- KTh2Nb3O12 (Cmc21, No. 36), window: 120 400: DFT (r2SCAN) (remark: with a line 84% as strong at 306 cm⁻¹) strongest Raman line between 120 and 400 cm⁻¹ 168 cm⁻¹
- LaOCl (R-3m, No. 166): DFT (r2SCAN) (remark: with a line 92% as strong at 342 cm⁻¹) strongest Raman line between 120 and 400 cm⁻¹ 141 cm⁻¹